K₂MnU₂S₆ [C2/m] was studied in r2SCAN+rVV10, where its calculated band gap of the insulating spin channel equals 3.11 eV.